zinc blende AlN with Mg on 37.5% of the cation sites and W on 12.5% of the cation sites (stress-free, one quasi-random Al24Mg18W6N48 cell) was studied in HSE06 on r²SCAN+rVV10 geometries (remark: not checked against measurements), where its ΔE vs. wurtzite (B4) equals 3.5 meV per formula unit.
Within DLPNO-CCSD(T)/CBS//B3LYP-D4 plus ωB97M-V/SMD solvation, aqueous Si–Cl bond cleavage in SiCl₂(OH)-Cl by H2O with the assistance of HF (3 further explicit waters, etchant at 1 mol/L, associative path) (remark: this method missed its lab check) is found to have a free energy of the pre-reaction complex with respect to the isolated reactants at 25 °C of 20.8 kJ mol⁻¹.
The etch step CH3F(g) → CH3 (on 1 Ge) + F (on 1 Si) (CH3F breaking its C-F bond) on bare Si₀.₅Ge₀.₅(100) with buckled dimers (p(2×2)) (1.22 nm² cell) was studied in r²SCAN+rVV10 (remark: one random arrangement of the alloy), where its ΔE_ZPE, adsorbed reactant to TS equals -0.06 eV, its change in zero-point energy from the separated reactants to the transition state equals -0.01 eV, its zero-point vibrational energy (ZPVE) correction to the pre-reaction adsorption energy equals 0.04 eV and its ZPE(product) − ZPE(separated reactants) equals 0.00 eV.
Within rev-vdW-DF2, HCO(a) → CH(a) + O(a) on RuAl(110)-Al/Ru is found to have a breaking C-O bond distance at the TS of 1.73 Å, a magnitude of the imaginary frequency at the transition state in the rigid-slab approximation of 465 1/cm, a q_ads(TS), net Bader charge of -1.43 e and a zero-point vibrational energy correction to the forward reaction barrier of -0.05 eV.
Within r²SCAN+rVV10 on rescaled r²SCAN geometries, N bound to the C vacancy in AlTi₂C (P6₃/mmc, No. 194) (N next to 6 Ti, including the vacancy's formation, N taken from NH3 with release of H2, removed C referred to the pure element) (remark: not checked against measurements) is found to have an E_sol (no ZPE) of -1.25 eV and a solution energy with zero-point vibrational energy (ZPVE) evaluated at the r2SCAN level of -1.66 eV.
A C atom (in C6H14O2Ti; bonded to H, O and 2 C; C-O 1.42 Å, C-C 1.52 Å) of the adsorbed product of the step O-H* + O-Ti(OiPr)3* → (O)2Ti(OiPr)2* + iPrOH (earlier: Ti(OiPr)4 binds at O-H and loses OiPr as iPrOH) on hydroxylated (1̄11) face of monoclinic-phase HfO₂ bearing 2.3 terminal and 2.3 bridging OH groups per square nanometer (coverage 0.76 per nm²) was studied in r²SCAN+rVV10 (remark: the product may have lower forms), where its bonded C–H distance equals 1.10 Å and its height h above the top non-H atom of the adsorbate-free slab equals 2.9 Å.
Within TASK on r²SCAN geometries, ZnO (P63mc) with Bi on 1.39% of the Zn sites (5.9×10²⁰ cm⁻³) (periodic array of neutral dopants, at the undoped r2SCAN lattice, no spin-orbit coupling) (remark: not checked against measurements) is found to have a doping shift ΔE_v of the lowest-energy component of the split VB edge of -0.263 eV, a spectral weight of the lowest VBM-derived level of 12 %, an energy of the second-lowest VBM-derived level in the doped crystal relative to the undoped VBM of 0.030 eV and a spectral weight of the second-lowest VBM-derived level of 84 %.
MoCl₅ adsorbed on the CH₃-precovered Si-terminated Mo₃Si(110) surface (5.9 CH₃/nm²) (1.35 nm² cell) was studied in rev-vdW-DF2 (remark: this method missed its lab check on clean surfaces; the layer rearranges into a higher form than its reference, and a lower one may exist), where its E_ads (negative if bound) equals -2.37 eV.